[r²SCAN] TbNiBC (space group P4/nmm): interband imaginary permittivity ε″ at 0.5 eV = 13, interband imaginary permittivity ε″ at 0.75 eV = 21, interband imaginary permittivity ε″ at 1 eV = 22, interband imaginary permittivity ε″ at 1.25 eV = 23, interband imaginary permittivity ε″ at 1.5 eV = 20, interband imaginary permittivity ε″ at 2 eV = 18